Zr3CuN in Cmcm, orthorhombic was studied in r²SCAN, where its mean atomic volume equals 16.6 A^3/atom.
Within r²SCAN, the (116) surface of Ta4MoFe in P4/mmm is found to have a vacuum work function of 3.90 eV.
BaZn2(AsO4)2 in P21/c, monoclinic was studied in r²SCAN, where its formation enthalpy equals -1.89 eV atom⁻¹.
Within HSE06, Ta2SiC in P63/mmc is found to have a calculated E_gap of 0.00 eV.
Within r²SCAN+rVV10, ZnCoS2 in I-42d, tetragonal is found to have a maximum local magnetic moment of 2.24 μB, a Js of 0.00 T and an energy gain of the FM state over the most stable alternative spin configuration of -120 meV per magnetic atom.
NiCd4 in Im-3m, cubic was studied in r²SCAN, where its net magnetization equals 0.00 μ_B/atom.
Within r²SCAN, a neutral vacancy on the O sublattice (v_O) in CuRhVO6 in P-421m, tetragonal is found to have a vacancy-induced change in total magnetic moment of 0.47 μB.
Within r²SCAN+rVV10, ScZr3C3 in Cm is found to have a calculated E_gap of 0.00 eV.
Within r²SCAN, Mn2FeN3 in P-3m1, trigonal is found to have a maximum local magnetic moment of 3.36 μB, a Js of 0.00 T, a magnitude of the spin polarization at the Fermi level of 0.00 % and an energy gain of the FM state over the most stable alternative spin configuration of -191 meV per magnetic atom.
Within r²SCAN, LiScHf4Zr15O39 in P1, triclinic is found to have a bulk elastic modulus of 192 GPa.
A (110)-oriented surface of Co2MnGe in Fm-3m, cubic (slab: large) was studied in RPBE, where its H adsorption energy (RPBE) equals -0.75 eV, its N adsorption energy (RPBE) equals -0.73 eV and its RPBE adsorption energy difference E_ads(H) − E_ads(N) equals -0.02 eV.
Bi2ThO4I2 in I4/mmm, tetragonal was studied in r²SCAN, where its electronic part of the relative permittivity at the r²SCAN level equals 6.45.